Computed values

We ran GGA-PBEsol on Ti2Ni4SnGa in P4/mmm and found that its calculated electronic band gap is 0.00 eV.

We ran DD-RSH-CAM on Na2ZnSiTe4 in I-4 (at 2 GPa) and found that its calculated electronic band gap is 1.96 eV.

We ran r²SCAN+rVV10 on SiC2N4 in Pn-3m (+3.6% biaxial strain in the (111) plane, other dimensions held) and found that its calculated electronic band gap is 4.63 eV.

We ran TPSS on Cs2InBiBr6 in Fm-3m (+1% biaxial strain in the (001) plane) and found that its calculated electronic band gap is 1.08 eV.

When AgSn2Te3 in Immm is calculated with HSE, the calculated electronic band gap is 0.00 eV.

We ran LDA on Li2MgBr4 in Cmmm (+1.6% uniaxial strain along [010]) and found that its calculated electronic band gap is 4.47 eV.

When FeCu12In3 in P4/mmm (+3% uniaxial strain along [100]) is calculated with HSE, the calculated electronic band gap is 0.00 eV.

We ran vdW-DF-C09 on GeF4 in C2/c and found that its calculated electronic band gap is 5.85 eV.

We ran HSE on Al3GaP4S12Se4 in P1 (+1% biaxial strain in the (001) plane) and found that its calculated electronic band gap is 3.13 eV.

When Ca2YS3 in P-3m1 is calculated with r²SCAN+D3(BJ)-ATM, the calculated electronic band gap is 0.00 eV.

When CdGe2O5 in P-1 is calculated with AK13, the calculated electronic band gap is 2.92 eV.

When Al7As3Bi4 in R3m is calculated with HSE, the calculated electronic band gap is 0.25 eV.

When CuS in P63/mmc is calculated with TM, the calculated electronic band gap is 0.00 eV.

When YRh3B2 in P6/mmm is calculated with v2-sregTM, the calculated electronic band gap is 0.00 eV.

We ran GGA-PBEsol on SrTa4O11 in P6322 (+2% uniaxial strain along [1-100], other dimensions held) and found that its calculated electronic band gap is 3.55 eV.

When Cu2MnSnS4 in Aem2 is calculated with HSE, the calculated electronic band gap is 0.00 eV. Experimentally, Cu2MnSnS4 (stannite, I-42m) has a band gap of 1.59 eV (direct).